Calculated properties

r2SCAN run on Sc3As2Te [P63/mmc] finished: real part of the dielectric constant at a wavelength of 633 nm = 6.9, absorptive part ε2 of the complex permittivity for 633 nm light = 8.0
r2SCAN run on Mg4InGa [P4/mmm] finished: calculated band gap = 0.0 eV
r2SCAN run on SrNiPdAs2 [I4/mmm] finished: unscreened Drude plasma energy = 3.69 eV, minimum unscreened plasma energy over polarizations = 2.04 eV, lowest plasmon frequency = 14.91 eV, plasmonic FOM (−Re ε/Im ε) at 633 nm = 0.20, solar-weighted absorptance of an optically thick sample = 44 %, daylight transmission at 10 nm thickness = 38 %
r2SCAN run on Ba2Ir3SbO12 [C2] finished: mean atomic volume = 14 Å³/atom